Calculated properties

crystal, space group, functional, interband imaginary permittivity ε″ at 0.5 eV, interband imaginary permittivity ε″ at 0.75 eV, interband imaginary permittivity ε″ at 1 eV, interband imaginary permittivity ε″ at 1.25 eV, interband imaginary permittivity ε″ at 1.5 eV, interband imaginary permittivity ε″ at 2 eV
Nb₂Hf, I4/mmm, r²SCAN, 102, 64, 40, 23, 25, 18